compound; space group; system; theory; remark; computed band gap [eV]; measured
orthorhombic Hf₃GeO; Cmcm; ε_[100] = -2.4%, uniaxial; optB88-vdW; -; 0.00; -
orthorhombic CoPtNi₄Si₆; Pmm2; -; HSEsol; -; 0.00; -
orthorhombic TaNb₅As₆; Amm2; -; DFT (PBEsol); -; 0.00; -
trigonal PtTeSe; P3̄m1; -; HSEsol; -; 0.00; -
cubic Sr₂HfPtO₆; Fm3̄m; -; HSE06 hybrid DFT; -; 3.73; -
orthorhombic CClF₃; Cmc2₁; at 3 GPa; HSE06+D3; -; 8.82; -
trigonal CaMn₂Sb₂; P3̄m1; (0001) biaxial strain, ε∥ = +3%, ε⊥ = 0; DFT (PBEsol); not the ground state; 0.00; -
cubic FeRu₂Ga; Fm3̄m; at 6 GPa; LAK; -; 0.00; -
C2H7N3O2; P-1; +2.4% biaxial strain in the (010) plane, other dimensions held; B3LYP; -; 5.57; -
cubic Mn₆FeInO₂; Fm3̄m; -3.6% biaxial strain parallel to (001); HSE06 hybrid DFT; -; 0.00; -
LiFeF6; R-3; -; RS-DDH; -; 5.44; -
orthorhombic O; Cmme; -; HSE06+D3(BJ); doubtful: it relaxed to a cell whose proportions differ from the given one's by over 8%; 2.07; -
Al4N2AsSb; Pmm2; -; r2SCAN+SOC; -; 0.00; -
tetragonal CsRb₂IrO₄; I4̄m2; -; vdW-DF2; doubtful: the gap is so narrow that the bands may be crossed or inverted; 0.05; -
monoclinic Si₂H₇NS; Cc; -; HSE06 hybrid DFT; -; 4.00; -
triclinic SnSeTe; P1; keeping the WSeTe lattice; HSE06+D3(BJ); -; 0.00; -
Pb2SiS4; P21/m; -; optB88-vdW; -; 1.66; -
monoclinic C₆H₈O₂; C2/c; at 2 GPa; B3LYP; -; 3.72; -
tetragonal BAlPSb; P4̄m2; -; HSE06 hybrid DFT; doubtful; 0.25; -
tetragonal CuMoFe₂Pt₄; P4/mmm; (001) biaxial strain, ε∥ = +1.5%, ε⊥ = 0; TM; -; 0.00; -
ZrTaMo4; Cmmm; -; HSE06 hybrid DFT; -; 0.00; -
KCo2S2; I4/mmm; -; HSEsol; -; 0.00; -
monoclinic CuNb₁₃O₃₃; C2/m; +1.5% biaxial strain parallel to (100); HSE06 hybrid DFT; -; 2.05; -
monoclinic Cd₂HfZrN₄; P2/m; -; HSE06 hybrid DFT; -; 2.76; -
tetragonal RuBi₄Br₂; I4/m; +3% biaxial strain parallel to (110); r2SCAN+rVV10; doubtful: the cells may differ in a second way, such as a distortion that only some of them made, so their differences needn't come from the stated change; 0.90; -
Pb3S2Te; P63mc; -; MGGAC; -; 1.67; -
orthorhombic Cu₂Te; Cmcm; -2% biaxial strain parallel to (010); mBEEF; -; 0.00; unstrained Cu2Te (phase not stated): optical gap 1.04 eV (optical)
monoclinic Ca₂RuBiO₆; C2/m; -; HSE06 hybrid DFT; -; 0.85; -
Ge2H12Al2N2; P21/c; -; rSCAN; -; 3.74; -
tetragonal Y₃Sc₂Al₂N₇; I4/mmm; -; HSE06 hybrid DFT; -; 1.15; -
triclinic C₂₄H₁₈N₆; P1̄; +1.2% biaxial strain parallel to (010); HSE06+D3; -; 0.59; -
tetragonal Ta₇Co; I4/mmm; -; HSE12; -; 0.00; -